At the r²SCAN level, nickel at the silicon position (Ni_Si) in tetragonal dizirconium silicide (No. 140) (1 out of 8) shows a density of states within about 0.4 eV of the Fermi level of 0.705 states/eV per atom.